DFT results

compound, symmetry, system, method, remark, result, measured
titanium bismuth phosphide (Ti6Bi2P), No. 189, -, revTPSS, -, average DOS within approximately ±0.2 eV of the Fermi level 0.891 states/eV per atom, -
Ru2Ir9Co, P4/mmm, at 3 GPa, DFT-r2SCAN, -, ΔV/V0 -0.842 %, -
ordered Li0.5Na0.5PbCl3, No. 146, "R3 ordering, 25% unlike pairs", DFT-HSE06, -, mean atomic volume 27.8 Å³ per atom, -
cuprous oxide, No. 224, "+4.5% shear, axes [110] and [001]", DD-r²SCANH, -, computed energy band gap 1.75 eV, unstrained Cu2O (Pn-3m): band gap = 2.2 eV (0 K)
Hg4SeSnTe4, No. 8, -, DFT-PBEsol, doubtful: the gap is so narrow that the bands may be inverted, electron effective mass m* 0.12 m_0, -
ordered Cd0.4Hg0.6S0.4Se0.6, No. 8, -, N12, -, mean atomic volume 27.6 Å³ per atom, -
Ta, Im-3m, -, DFT-PBEsol, -, calculated density 17.02 g/cc; mean nearest-neighbour distance 2.841 Å; lattice constant a 3.281 Å; avg. NN distance at the Ta site (8 neighbors) 2.841 Å, "density = 16.654 g/cm³ (at STP), a = 3.303 Å (bcc, bulk)"
AlO3Sb, No. 8, -, DSH, -, computed energy band gap 4.34 eV, -